Calculated properties

r2SCAN+rVV10 predicts that InGaS2 (P-1, No. 2) has a signed distance to the hull of all other phases (positive above) of 44 meV per atom.
vdW-DF-cx gives orthorhombic SrCuO2 a signed distance to the hull of all other phases (positive above) of 18 meV per atom and a DOS at the Fermi level of 0.17 per eV per atom.
r2SCAN+rVV10 gives AlWO4 (C2/m) a signed distance to the hull of all other phases (positive above) of -28 meV per atom.
r2SCAN+D4 gives LiCd2Br2Cl3 (P3m1) a signed distance to the hull of all other phases (positive above) of 36 meV per atom.